Calculated properties

The B-S pair (B(Al)–S(N)) in wurtzite AlN (space group P6₃mc) (charge 0, spin 1/2, about Cs symmetry, nucleus: Al with 4 N at 1.86 to 1.90 Å, 4.81 Å from the atom with the most spin, mean of 2 alike) was studied in hybrid DFT (HSE06) (remark: this charge is never the stable one; the isotropic part lacks core polarization), where its isotropic ²⁷Al hyperfine coupling a equals 20.2 MHz and its axial ²⁷Al hyperfine coupling b (A∥ = a + 2b) equals 0.83 MHz.
The vacancy-H pair (V(Al)–Hᵢ) in theta-Al₂O₃ (charge 0, spin 1, on the Al site with 4 O at a mean 1.77 Å, about C1 symmetry, nucleus: Al with 6 O at 1.85 to 2.02 Å, 1.9 Å from the atom with the most spin, mean of 2 alike) was studied in hybrid DFT (HSE06) (remark: the isotropic part lacks core polarization), where its isotropic ²⁷Al hyperfine coupling a equals -12.0 MHz and its axial ²⁷Al hyperfine coupling b (A∥ = a + 2b) equals 0.59 MHz.